Calculated properties

Calculations on an O atom (bonded to 3 In; 1.83 Å from the defect) at interstitial H (charge -1; as a hydroxyl; nearest metals Ga at 2.5 Å, In at 2.7 Å, In at 2.9 Å, In at 2.9 Å and Zn at 3.0 Å) in amorphous InGaZnO4 with r2SCAN (remark: not checked against measurements; a learned potential made the glass; it may ionize in a larger cell; metals trap two of the electrons, and in HSE06 such forms are almost never as stable as charge +1; includes a lasting rearrangement of the glass; without the cell's charged background, about 0.2 eV higher per unit of positive charge; with the core hole its sign may differ) yield an initial-state O 1s core-level binding energy shift relative to the O average in the defect-free film of -0.01 eV and a change in the atom's initial-state O 1s binding energy on introducing the defect of 0.41 eV.